compound & symmetry & case & method & result \\
\hline
In₆P₅As & Cm, No. 8 & - & GGA-PBEsol & a 7.229 Å; cell parameter along the b axis 12.52 Å; length of lattice vector c 7.229 Å; density ρ 4.945 g/cm^3; nearest-neighbor distance averaged over all atoms 2.547 Å; β (conventional cell) 109.5 deg \\
LiZrSiP & P4/nmm, No. 129 & - & LDA & a 3.531 Å; length of lattice vector c 9.605 Å; density ρ 4.359 g/cm^3; nearest-neighbor distance averaged over all atoms 2.517 Å; shortest nearest-neighbor distance 2.448 Å \\
ZrPtS₂Se₂ & - & two-dimensional structure & r²SCAN & a 3.679 Å; cell parameter along the b axis 6.112 Å; distance between the outermost atomic planes 3.115 Å \\
ScInN2 & P4/mmm & Ge substituting for N (next to 2 In and 4 Sc), 1 in 16 & GGA-PBEsol & a 3.277 Å; length of lattice vector c 4.637 Å; average of the 6 shortest interatomic distances from the doping site 2.501 Å; per-atom volume change ΔV/V0 4.902 % \\